Simulation summary

When a W vacancy adjacent to a substitutional O impurity at the Se site (V_W–O_Se) in 2H-WSe2 (space group No. 194) (2H polytype, at the measured lattice, charge -3, Cs symmetry, local vibrational mode: the 2nd highest of 4, an asymmetric W-O-W stretch) is calculated with DFT (r2SCAN), the fraction of the mode's kinetic energy localized on the defect's O atom is 0.96 and the vibration angle of the defect's O atom with respect to the c-axis is 89 degrees.
When a substitutional Si impurity at the Ga site adjacent to a substitutional Si impurity at the Ga site (Si_Ga–Si_Ga) in GaP (charge +1, C2v symmetry, local vibrational mode: the 6th highest of 6, mostly of atoms other than the defect's Si and Si, in a phonon gap) is calculated with DFT (r2SCAN), the fraction of the mode's kinetic energy on a P atom 2.32 Å from the defect's Si atom is 0.35, the mode KE fraction on one P at 2.29 Å from defect Si (higher of 2 values) is 0.10, the mode KE fraction on one P at 2.29 Å from defect Si (lower of 2 values) is 0.09, the fraction of the mode's kinetic energy on a P atom 2.28 Å from the defect's Si atom (largest fraction among 4 such atoms) is 0.06, the kinetic energy fraction of the mode localized on the 2nd largest contributor of the 4 P neighbors at 2.28 Å from the defect Si is 0.06 and the fraction of the mode's kinetic energy on a P atom 2.28 Å from the defect's Si atom (3rd largest fraction among 4 such atoms) is 0.05.
When the H interstitial adjacent to a Sb vacancy (H_i–V_Sb) in GaSb (charge +2, C3v symmetry, local vibrational mode: the highest of 2, mainly a stretch of Ga-H) is calculated with DFT (r2SCAN), the fraction of the mode's kinetic energy localized on the defect's H atom is 0.99 and the angle of the mode eigenvector to a ⟨111⟩ axis at the defect's hydrogen atom is 0 degrees.
We ran DFT (r2SCAN) on the H interstitial adjacent to a substitutional Ge impurity at the Y site (H_i–Ge_Y) in cubic Y2O3 (charge 0, C1 symmetry, local vibrational mode: the 3rd highest of 3, a bend or wag of H across its bond to O) and found that its fraction of the mode's kinetic energy localized on the defect's H atom is 0.90, its mode kinetic energy fraction on O at 1.00 Å from the defect's H is 0.06 and its angle of the mode eigenvector to a ⟨110⟩ axis at the defect's hydrogen atom is 14 degrees.
When a Zn vacancy adjacent to a substitutional S impurity at the O site (V_Zn–S_O) in ZnO (charge -2, Cs symmetry, local vibrational mode: the highest of 4 found about its light atoms, in a phonon gap) is calculated with DFT (r2SCAN), the fraction of the mode's kinetic energy localized on the defect's S atom is 0.67, the fraction of the mode's kinetic energy on a Zn atom 2.24 Å from the defect's S atom is 0.12, the fraction of the mode's kinetic energy on a Zn atom 2.23 Å from the defect's S atom is 0.10 and the vibration angle of the defect's S atom with respect to the c-axis is 89 degrees.
When a substitutional Hf impurity at the La site adjacent to a substitutional Al impurity at the La site (Hf_La–Al_La) in hexagonal La2O3 (charge -1, C1 symmetry, local vibrational mode: the 3rd highest of 4 found about its light atoms, mostly of atoms other than the defect's Al) is calculated with DFT (r2SCAN), the mode kinetic energy fraction on O at 1.78 Å from the defect's Al is 0.32, the mode kinetic energy fraction on O at 1.79 Å from the defect's Al is 0.28, the mode kinetic energy fraction on O at 1.83 Å from the defect's Al is 0.13, the mode kinetic energy fraction on O at 1.77 Å from the defect's Al is 0.12 and the fraction of the mode's kinetic energy localized on the defect's Al atom is 0.07.
We ran DFT (r2SCAN) on the H interstitial adjacent to a substitutional N impurity at the S site (H_i–N_S) in 2H-WS2 (space group No. 194) (2H polytype, at the measured lattice, charge 0, C3v symmetry, local vibrational mode: the 2nd highest of 4, a bend or wag of H across its bond to N, 2-fold degenerate) and found that its fraction of the mode's kinetic energy localized on the defect's H atom is 0.89 and its fraction of the mode's kinetic energy localized on the defect's N atom is 0.11.
When Si on Ga's site next to interstitial F in wurtzite GaN (space group P63mc) (charge 0, Cs symmetry, local vibrational mode: the 2nd highest of 10 found about its light atoms) is calculated with DFT (r2SCAN) (remark: further local modes may be missing), the mode kinetic energy fraction on N at 2.33 Å from the defect's F is 0.44, the mode kinetic energy fraction on N at 2.34 Å from the defect's F is 0.32, the fraction of the mode's kinetic energy localized on the defect's F atom is 0.10 and the mode kinetic energy fraction on N at 2.45 Å from the defect's F is 0.02.
We ran DFT (r2SCAN) on a substitutional N impurity at the O site adjacent to a substitutional Ga impurity at the Al site (N_O–Ga_Al) in sapphire (Al2O3) (charge +4, C1 symmetry, local vibrational mode: the 2nd highest of 2, an asymmetric O-N-O stretch) and found that its fraction of the mode's kinetic energy localized on the defect's N atom is 0.46, its mode kinetic energy fraction on O at 1.39 Å from the defect's N is 0.23, its mode kinetic energy fraction on O at 1.37 Å from the defect's N is 0.06, its mode kinetic energy fraction on Al at 2.23 Å from the defect's N is 0.02 and its vibration angle of the defect's N atom with respect to the c-axis is 67 degrees.
When the H interstitial adjacent to a substitutional Y impurity at the Zr site (H_i–Y_Zr) in zircon (ZrSiO4) (charge 0, C1 symmetry, local vibrational mode: the highest of 4, mainly a stretch of O-H) is calculated with DFT (r2SCAN) (remark: the structure may be metastable in r2SCAN), the fraction of the mode's kinetic energy localized on the defect's H atom is 0.94, the mode kinetic energy fraction on O at 0.99 Å from the defect's H is 0.06 and the vibration angle of the defect's H atom with respect to the c-axis is 87 degrees.
When B on Ga's site next to Mg on Ga's site in zinc-blende GaAs (space group F-43m) (charge -1, Cs symmetry, local vibrational mode: the 4th highest of 6) is calculated with DFT (r2SCAN), the fraction of the mode's kinetic energy localized on the defect's Mg atom is 0.75, the fractional contribution to the mode's kinetic energy from the larger contributor of 2 arsenic atoms 2.53 Å from the defect's magnesium is 0.12, the proportion of the vibrational mode's kinetic energy carried by an As neighbour 2.53 Å away from the Mg of the defect (lesser share of 2 such neighbours) is 0.11 and the angle of the mode eigenvector to a ⟨110⟩ axis at the defect's magnesium atom is 1 degrees.
When C on As's site next to O on As's site in zinc-blende AlAs (space group F-43m) (charge 0, Cs symmetry, local vibrational mode: the 12th highest of 12 found about its light atoms, in a phonon gap) is calculated with DFT (r2SCAN) (remark: further local modes may be missing), the fractional contribution to the mode's kinetic energy from the larger contributor of 2 aluminum atoms 1.94 Å from the defect's oxygen is 0.21, the proportion of the vibrational mode's kinetic energy carried by an Al neighbour 1.94 Å away from the O of the defect (lesser share of 2 such neighbours) is 0.18, the fraction of the mode's kinetic energy localized on the defect's O atom is 0.11, the mode kinetic energy fraction on the top contributor of 4 nearby As atoms is 0.10, the mode kinetic energy fraction on Al at 1.93 Å from the defect's O is 0.05 and the normalized kinetic energy distribution (KED) weight of the As atom contributing 2nd most to the mode out of 4 nearby is 0.03.
We ran DFT (r2SCAN) on Be on In's site next to P on In's site in zinc-blende InP (space group F-43m) (charge +1, Cs symmetry, local vibrational mode: the 12th highest of 14 found about its light atoms, in a phonon gap) (remark: further local modes may be missing; the cell may be too small) and found that its mode KE fraction on one P at 2.22 Å from defect Be (lower of 2 values) is 0.02 and its angle of the mode eigenvector to a ⟨111⟩ axis at the defect's beryllium atom is 17 degrees.
When the H interstitial adjacent to a substitutional Sr impurity at the Hf site (H_i–Sr_Hf) in ferroelectric orthorhombic HfO2 (charge -3, C1 symmetry, local vibrational mode: the highest of 3) is calculated with DFT (r2SCAN), the fraction of the mode's kinetic energy localized on the defect's H atom is 0.98.
When a substitutional N impurity at the O site (N_O) in α-SnO (space group No. 129) (charge -1, S4 but nearly D2d symmetry, local vibrational mode: the only one, 2-fold degenerate) is calculated with DFT (r2SCAN), the fraction of the mode's kinetic energy localized on the defect's N atom is 0.74, the mode kinetic energy fraction on the top contributor of 4 nearby O atoms is 0.05, the normalized kinetic energy distribution (KED) weight of the O atom contributing 2nd most to the mode out of 4 nearby is 0.05, the squared amplitude of the normalized mass-weighted eigenvector on a nearby O atom (3rd largest value among 4 such atoms) is 0.05 and the normalized kinetic energy distribution (KED) weight of the O atom contributing 4th most to the mode out of 4 nearby is 0.05.
We ran DFT (r2SCAN) on interstitial O adjacent to interstitial O (O_i–O_i) in cubic In2O3 (charge -2, C1 symmetry, local vibrational mode: the 3rd highest of 5) and found that its fractional contribution to the kinetic energy of the mode from one oxygen atom located 2.64 Å from the defect oxygen is 0.03.
We ran DFT (r2SCAN) on Sn on Ge's site next to interstitial F in zinc-blende SiGe (space group F-43m) (an ordered alloy, charge +1, C1 but nearly Cs symmetry, local vibrational mode: the highest of 5 found about its light atoms, mainly a stretch of Si-F) (remark: the defect has a further local mode, which wasn't calculated) and found that its fraction of the mode's kinetic energy localized on the defect's F atom is 0.67, its fraction of the mode's kinetic energy on a Si atom 1.68 Å from the defect's F atom is 0.33 and its angle of the mode eigenvector to a ⟨111⟩ axis at the defect's fluorine atom is 10 degrees.
When a substitutional C impurity at the As site (C_As) in cubic BAs (charge -1, Td symmetry, local vibrational mode: the highest of 4, 3-fold degenerate) is calculated with DFT (r2SCAN) (remark: may lie within the host's longitudinal optical band), the fraction of the mode's kinetic energy localized on the defect's C atom is 0.56, the fraction of the mode's kinetic energy on a B atom 1.73 Å from the defect's C atom (largest fraction among 4 such atoms) is 0.09, the kinetic energy fraction of the mode localized on the 2nd largest contributor of the 4 B neighbors at 1.73 Å from the defect C is 0.09, the fraction of the mode's kinetic energy on a B atom 1.73 Å from the defect's C atom (3rd largest fraction among 4 such atoms) is 0.09 and the squared amplitude of the normalized mass-weighted eigenvector on a B atom 1.73 Å from the defect C, 4th largest of 4 such values is 0.08.
We ran DFT (r2SCAN) on the F interstitial adjacent to substitutional Sn (F_i–Sn_Ge) in Ge (at the measured lattice, charge +1, C1 but nearly Cs symmetry, local vibrational mode: the 2nd highest of 2) and found that its fraction of the mode's kinetic energy on a Ge atom 1.89 Å from the defect's F atom is 0.34, its fractional contribution to the mode kinetic energy from a Ge atom in the neighbourhood of the defect is 0.22, its fraction of the mode's kinetic energy localized on the defect's F atom is 0.19 and its fraction of the mode's kinetic energy on a Sn atom 2.09 Å from the defect's F atom is 0.07.
When the H interstitial adjacent to a substitutional F impurity at the O site (H_i–F_O) in wurtzite BeO (space group No. 186) (charge 0, Cs symmetry, local vibrational mode: the 3rd highest of 3, a bend or wag of H across its bonds to Be and Be) is calculated with DFT (r2SCAN), the fraction of the mode's kinetic energy localized on the defect's H atom is 0.88 and the vibration angle of the defect's H atom with respect to the c-axis is 27 degrees.
We ran DFT (r2SCAN) on a substitutional Si impurity at the Ga site adjacent to a substitutional Be impurity at the Ga site (Si_Ga–Be_Ga) in beta-Ga2O3 (space group No. 12) (charge 0, at a 4-fold site of Ga, C1 symmetry, local vibrational mode: the 4th highest of 4, mostly of atoms other than the defect's Si and Be) (remark: may lie within the host's longitudinal optical band) and found that its fractional contribution to the mode's kinetic energy from the larger contributor of 2 oxygen atoms 1.67 Å from the defect's silicon is 0.33, its proportion of the vibrational mode's kinetic energy carried by an O neighbour 1.67 Å away from the Si of the defect (lesser share of 2 such neighbours) is 0.23, its mode kinetic energy fraction on O at 1.64 Å from the defect's Si is 0.17, its mode kinetic energy fraction on O at 1.65 Å from the defect's Si is 0.16 and its fraction of the mode's kinetic energy localized on the defect's Be atom is 0.03.
When Al on Zn's site next to Li on Zn's site in zinc-blende ZnSe (space group F-43m) (charge 0, Cs symmetry, local vibrational mode: the highest of 6, mainly a stretch of Se-Li) is calculated with DFT (r2SCAN), the fraction of the mode's kinetic energy localized on the defect's Li atom is 0.93, the fraction of the mode's kinetic energy on a Se atom 2.47 Å from the defect's Li atom is 0.04 and the angle of the mode eigenvector to a ⟨111⟩ axis at the defect's lithium atom is 18 degrees.
When an As vacancy adjacent to a substitutional Be impurity at the Ga site (V_As–Be_Ga) in CuAu-I ordered InGaAs2 (In and Ga in alternate (001) planes (the real alloy is mostly random), charge 0, Cs symmetry, local vibrational mode: the 3rd highest of 3) is calculated with DFT (r2SCAN), the fraction of the mode's kinetic energy localized on the defect's Be atom is 0.89, the mode kinetic energy fraction on As at 2.22 Å from the defect's Be is 0.04 and the vibration angle of the defect's Be atom with respect to the c-axis is 51 degrees.
We ran DFT (r2SCAN) on a substitutional B impurity at the C site adjacent to a substitutional Al impurity at the Si site (B_C–Al_Si) in 4H-SiC (4H polytype, charge +4, C3v symmetry, local vibrational mode: the highest of 2, mostly of atoms other than the defect's B, 2-fold degenerate, in a phonon gap) and found that its normalized kinetic energy distribution (KED) weight of the C atom contributing 4th most to the mode out of 4 nearby is 0.04 and its fraction of the mode's kinetic energy on a C atom 1.75 Å from the defect's B atom is 0.04.